According to HSE06 on r2SCAN+rVV10 geometries, a substrate-free ZrO2 film 8 cation layers thick, cut parallel to the (010) plane of the non-polar Pbcn crystal (Miller indices referred to a 5.0 × 5.6 × 5.2 Å cell, clean surface) (remark: not checked against measurements) has an energy of the crystal that it was cut from relative to the bulk monoclinic (P21/c) phase of 112.1 meV per cation.
According to HSE06 on r2SCAN+rVV10 geometries, a free-standing (001) film of 2 cation layers cut from polar orthorhombic (Pca21) Hf0.5Zr0.5O2 (polar axis c, Hf and Zr in alternate planes, with 2 × (O replaced by 2 F) on each face per 26 Å² cell, faces named by its polarization as cut) (remark: not checked against measurements) has an energy of the crystal that it was cut from relative to the bulk monoclinic (P21/c) phase of 67.1 meV per cation.
At the PBEsol on r2SCAN+rVV10 geometries level, a T-phase (P42/nmc) HfO2 (001) film with 6 layers of metal ions and vacuum on both sides (indices referred to a 3.6 × 3.6 × 5.2 Å cell, 1 O adsorbed as peroxide per 25 Å² surface cell on each side) (remark: not checked against measurements) shows an energy of the crystal that it was cut from relative to the bulk monoclinic (P21/c) phase of 134.8 meV per cation.